Compound  Space group  System  Method  Result
yttrium bismuth gallium oxide (Y2BiGaO7)  Imma  -  HSE06  theoretical VBM–CBM gap 2.4 eV
In3SeS2  Cmcm  -  r2SCAN+rVV10  theoretical density 4.90 g/cm³; E_compound − E_competing phases 11 meV atom⁻¹; crystal binding energy relative to isolated atoms 3.48 eV atom⁻¹
Co2Ni8Ge  C2/m  (112) surface  RPBE  C adsorption energy (RPBE) 2.20 eV
Cd6ZnSb2Te4  C2  -  G0W0 with spin-orbit coupling  theoretical VBM–CBM gap 1.1 eV
Be4W2H12C3O8F4  Cmc21  -  r2SCAN+rVV10  magnetic moment 0.0 μB per atom
cesium calcium germanide (Cs6CaGe8)  Pa-3  -  HSE06  theoretical VBM–CBM gap 2.2 eV
Li2NiMn3O8  P4332  (100) surface  r2SCAN  ionization energy 5.5 eV
Hf3SiO8  I-42m  -  r2SCAN  formation energy from the elements -3.6 eV atom⁻¹
strontium tin nitride (SrSnN2)  P4/nmm  -  r2SCAN  theoretical density 5.85 g/cm³; crystal binding energy relative to isolated atoms 4.06 eV atom⁻¹
Zr2SnGeSbTe  P4mm  -  r2SCAN  formation energy from the elements -0.7 eV atom⁻¹
Cr3SnC6SbTe2  P3m1  -  SCAN  max. atomic moment 3.38 μ_B; saturation magnetic polarisation J_s 0.00 T; spin polarization ratio at the Fermi energy (absolute value) 0.00 %; lowest energy among non-FM spin configurations, referenced to FM -260 meV per magnetic atom
Ba2Mg2Pd3Ag12  R-3m  (10-11) surface  RPBE  O adsorption energy (RPBE) -0.34 eV; ΔE_ads(CO) at the RPBE level -0.94 eV; RPBE adsorption energy of O relative to that of CO 0.60 eV